First-principles data

fragmentation of an isolated RuH(PF₃)₄ molecule into RuH(PF₃)₃⁻ and PF₃ upon electron attachment
functional: r2SCAN-D4//ωB97X-D3(BJ)
remark: not checked against measurements
minimum energy thermochemically required for the reaction at 0 K: -0.97 eV

orthorhombic zirconium disilicide (Cmcm), Zr randomly substituted for Si, concentration 4% on the silicon sublattice, 2.9 per 100 sites overall, frozen ions, orientationally averaged
functional: LDA + Kubo-Greenwood on PBEsol geometries
remark: not checked against measurements; many defects may have changed form on relaxing
ρ_res: 145 μΩ·cm
specific residual resistivity of the defects ρ_0/c: 49 μΩ cm per % of sites

GaMe3 adsorbed on a free monolayer of WSe2, molecular adsorption, coverage 0.66 nm⁻²
functional: r2SCAN+rVV10
remark: not checked against measurements
E_ads (negative for stable adsorption): -0.50 eV

hexagonal lanthanum oxide, Ni atom occupying a La lattice site, global-minimum configuration found for each charge state
functional: HSE06 hybrid DFT
remark: not checked against measurements
relaxation volume ΔV_rel of the -1 charge state, Fermi energy at the valence band edge: -1.3 Å³
defect relaxation volume in charge state -1 at E_F = E_CBM: -2.2 Å³